With transition-state theory with Eckart tunneling on ωB97M-V//ωB97X-D3(BJ), we obtain for the homogeneous gas-phase silylation step RuCl4 + SiH2Cl2 → Ru(SiHCl2)Cl3 + HCl (remark: not checked against measurements; a ground state's spin is unsure; part of the path wasn't followed, so the barrier may be higher; needs a change of spin, so may be far slower; a path in another spin may be far faster) a high-pressure-limit log₁₀(reaction efficiency per collision) on the singlet PES at 100 °C of -17.1, a high-pressure-limit log₁₀(reaction efficiency per collision) on the singlet PES at 200 °C of -14.5, a high-pressure-limit log₁₀(reaction efficiency per collision) on the singlet PES at 300 °C of -12.8 and a high-pressure-limit log₁₀(reaction efficiency per collision) on the singlet PES at 400 °C of -11.6.
Calculations on the gas-phase protolysis W(OH)3Br2 + H2O → W(OH)4Br + HBr with transition-state theory with Eckart tunneling on ωB97M-V//ωB97X-D3(BJ) (remark: this method missed its lab check on rates; strong spin-orbit coupling is left out) yield a decadic logarithm of the fraction of reactive collisions in the infinite-pressure limit at 100 °C of -4.4, a decadic logarithm of the fraction of reactive collisions in the infinite-pressure limit at 200 °C of -4.6, a decadic logarithm of the fraction of reactive collisions in the infinite-pressure limit at 300 °C of -4.7 and a decadic logarithm of the fraction of reactive collisions in the infinite-pressure limit at 400 °C of -4.8.
Calculations on the gas-phase reaction SiCl$_{2}$(OCH$_{3}$)$_{2}$ + CH$_{3}$OH → SiCl(OCH$_{3}$)$_{3}$ + HCl with transition-state theory with Eckart tunneling on ωB97M-V//ωB97X-D3(BJ) (remark: this method missed its lab check on rates; part of the path wasn't followed, so the barrier may be higher) yield a decadic logarithm of the fraction of reactive collisions in the infinite-pressure limit at 100 °C of -14.0, a decadic logarithm of the fraction of reactive collisions in the infinite-pressure limit at 200 °C of -12.3, a decadic logarithm of the fraction of reactive collisions in the infinite-pressure limit at 300 °C of -11.1 and a decadic logarithm of the fraction of reactive collisions in the infinite-pressure limit at 400 °C of -10.2.
With transition-state theory with Eckart tunneling on ωB97M-V//ωB97X-D3(BJ), we obtain for the gas-phase ligand exchange TaH3Cp2 + SiH2Cl2 → TaH2Cp2Cl + SiH3Cl (remark: not checked against measurements; part of the path wasn't followed, so the barrier may be higher) a decadic logarithm of the fraction of reactive collisions in the infinite-pressure limit at 100 °C of -16.6, a decadic logarithm of the fraction of reactive collisions in the infinite-pressure limit at 200 °C of -14.3, a decadic logarithm of the fraction of reactive collisions in the infinite-pressure limit at 300 °C of -12.7 and a decadic logarithm of the fraction of reactive collisions in the infinite-pressure limit at 400 °C of -11.6.
Calculations on the gas-phase reaction AlH(CH$_{3}$)$_{2}$ + CH$_{3}$SH → Al(CH$_{3}$S)(CH$_{3}$)$_{2}$ + H$_{2}$ with transition-state theory with Eckart tunneling on ωB97M-V//ωB97X-D3(BJ) (remark: this method missed its lab check on rates; overstated, as the saddle lies below the reactants) yield a decadic logarithm of the fraction of reactive collisions in the infinite-pressure limit at 100 °C of -5.3, a decadic logarithm of the fraction of reactive collisions in the infinite-pressure limit at 200 °C of -5.3, a decadic logarithm of the fraction of reactive collisions in the infinite-pressure limit at 300 °C of -5.3 and a decadic logarithm of the fraction of reactive collisions in the infinite-pressure limit at 400 °C of -5.2.
With transition-state theory with Eckart tunneling on ωB97M-V//ωB97X-D3(BJ), we obtain for the gas-phase reaction BI$_{2}$CH$_{3}$ + HI → BI$_{3}$ + CH$_{4}$ (remark: this method missed its lab check on rates) a decadic logarithm of the fraction of reactive collisions in the infinite-pressure limit at 100 °C of -21.5, a decadic logarithm of the fraction of reactive collisions in the infinite-pressure limit at 200 °C of -18.0, a decadic logarithm of the fraction of reactive collisions in the infinite-pressure limit at 300 °C of -15.6 and a decadic logarithm of the fraction of reactive collisions in the infinite-pressure limit at 400 °C of -14.0.
Calculations on the gas-phase abstraction from the scandium complex Sc(N(CH$_{3}$)$_{2}$)3 by OH, yielding Sc(CH$_{3}$NCH$_{2}$)(N(CH$_{3}$)$_{2}$)2 and H$_{2}$O with transition-state theory with Eckart tunneling on ωB97M-V//ωB97X-D3(BJ) (remark: not checked against measurements; in ωB97M-V at 300 °C it's limited by collisions, so only an upper bound; overstated, as the saddle lies below the reactants; the pair may be trapped as a complex) yield a decadic logarithm of the fraction of reactive collisions in the infinite-pressure limit at 100 °C of 0.0, a decadic logarithm of the fraction of reactive collisions in the infinite-pressure limit at 200 °C of 0.0, a decadic logarithm of the fraction of reactive collisions in the infinite-pressure limit at 300 °C of 0.0 and a decadic logarithm of the fraction of reactive collisions in the infinite-pressure limit at 400 °C of 0.0.
Calculations on the gas-phase reaction Ta(CH$_{3}$O)I$_{4}$ + CH$_{3}$OH → Ta(CH$_{3}$O)$_{2}$I$_{3}$ + HI with transition-state theory with Eckart tunneling on ωB97M-V//ωB97X-D3(BJ) (remark: this method missed its lab check on rates) yield a decadic logarithm of the fraction of reactive collisions in the infinite-pressure limit at 100 °C of -4.4, a decadic logarithm of the fraction of reactive collisions in the infinite-pressure limit at 200 °C of -4.6, a decadic logarithm of the fraction of reactive collisions in the infinite-pressure limit at 300 °C of -4.8 and a decadic logarithm of the fraction of reactive collisions in the infinite-pressure limit at 400 °C of -4.9.